Computed values

When the ligand transfer F* + Ga(CH3)3 → CH3* + GaF(CH3)2, which hands CH3 to a top Hf atom (originally bonded to 6 F) on HfF4(100) (1.52 nm² cell) is calculated with HSE06-D3(BJ)//r2SCAN+rVV10 (remark: not checked against measurements), the E_ads of the reactant prior to reaction (more negative = stronger binding) is -0.94 eV, the overall reaction energy, separated reactants to separated products is 0.91 eV, the energy change from the separated reactants to the products as adsorbed, desorption not included is -1.00 eV and the reaction energy of the product desorption step is 1.91 eV.
When the reaction O-SiH2(NMe2)* + NH3 → O-SiH2(NH2)* + HNMe2 (co-reactant's ligand exchange; following O-H* + SiH2(NMe2)2 → O-SiH2(NMe2)* + HNMe2; the grafted Si is bonded to one O of the surface) on (101)-oriented alpha-cristobalite SiO2 with a silanol number of 4.9 OH/nm2 (all single silanols) (1.63 nm² cell) is calculated with HSE06-D3(BJ)//r2SCAN+rVV10 with a CCSD(T) cluster correction (remark: not checked against measurements), the E(pre-reaction complex) − E(surface) − E(gas-phase reactant) is -0.57 eV, the overall reaction energy ΔE (isolated reactants → isolated products) is 0.16 eV, the net energy change for adsorption plus surface reaction, starting from separated reactants and excluding product desorption is -0.28 eV and the energy cost of releasing the product molecule from the surface into the gas phase is 0.43 eV.